Task: estimate the r²SCAN+U+rVV10 result for VInMgCl6 (C2).
Answer: spin splitting between the valence band edges 0.02 eV and opposite-spin conduction band edge above the CBM 1.32 eV